Calculated properties

compound & space group & theory & enthalpy of formation [eV per atom] \\
\hline
Ca$_2$Si$_5$N$_8$ & P2$_1$ & DFT-HSE06 & -1.26 \\
AlSBr & Pmmn & rev-vdW-DF2 & -0.99 \\
TaS$_2$Cl$_2$ & C2/m & DFT-r2SCAN & -1.19 \\
indium telluride InTe$_2$ & I4/mcm & r2SCAN+rVV10 & -0.12 \\
cesium strontium telluride Cs$_2$Sr$_4$Te$_5$ & P$\bar{3}$m1 & r2SCAN+rVV10 & -1.73 \\
GaSbTe & Pnma & DFT-r2SCAN & -0.28 \\
calcium nickel oxide Ca$_2$Ni$_2$O$_5$ & Pbam & DFT-r2SCAN & -1.99 \\
ThSiTe & I4/mmm & r2SCAN+rVV10 & -1.02 \\
cesium zinc cobalt telluride CsZnCoTe$_3$ & C222$_1$ & r2SCAN+rVV10 & -0.47 \\
LiCdSiO$_3$(OH) & P2$_1$ & r2SCAN+D4 & -2.11 \\
ScFe2Ge & I4/mmm & DFT-r2SCAN & -0.09 \\
Lu$_7$HfW$_{11}$SbO$_{48}$ & P1 & DFT-r2SCAN & -2.77 \\